Calculated properties

[r2SCAN + spin-orbit coupling] NbNiTe5 (Cmcm, orthorhombic), structure optimized with r2SCAN, axes chosen so that c > b > a (remark: without dispersion, so weakly bound layers or chains may lie too far apart): ballistic-limit conductance per cross-sectional area, current crossing the (001) plane = 0.167 ×10¹⁵ S/m², ballistic-limit conductance per cross-sectional area, current crossing the (100) plane = 0.272 ×10¹⁵ S/m², ballistic-limit conductance per cross-sectional area, current crossing the (010) plane = 0.0616 ×10¹⁵ S/m², ballistic-limit conductance per cross-sectional area, current crossing the (110) plane = 0.264 ×10¹⁵ S/m², ballistic-limit conductance per cross-sectional area, current crossing the (101) plane = 0.269 ×10¹⁵ S/m², ballistic-limit conductance per cross-sectional area, current crossing the (011) plane = 0.125 ×10¹⁵ S/m²
[r2SCAN + spin-orbit coupling] Sc3SnC (Pm-3m, cubic), r2SCAN-optimized geometry: ballistic-limit conductance per cross-sectional area, current crossing the (001) plane = 0.408 ×10¹⁵ S/m², ballistic-limit conductance per cross-sectional area, current crossing the (110) plane = 0.363 ×10¹⁵ S/m², ballistic-limit conductance per cross-sectional area, current crossing the (111) plane = 0.364 ×10¹⁵ S/m²